Calculated properties

Calculations on the O_i–H_i complex in indium gallium zinc oxide in P2/m, no. 10 (no cation disorder, net spin moment 1 μB in charge state +2 and 0 μB in charge state +1, charge state +1 being a metastable configuration) with DFT-r2SCAN (remark: the pair isn't bound at some charges; one charge would lose its carrier to a band; this method missed its lab check) yield a (2+/1+) defect level above the top of the valence band of -0.39 eV and a (2+/1+) defect level below the bottom of the conduction band of 2.18 eV.
Calculations on (3-aminopropyl)triethoxysilane adsorbed on methyl-terminated amorphous SiO2 with residual OH (2.8 Si-CH3 and 1.4 OH per nm²), a model of SiOCH (in-plane cell area 1.45 nm²) with ωB97M-V//r2SCAN+rVV10 (remark: not checked against measurements; one patch of a glass that a learned potential made; the slab may have a lower form) yield a molecular E_ads, negative for exothermic adsorption of -1.49 eV.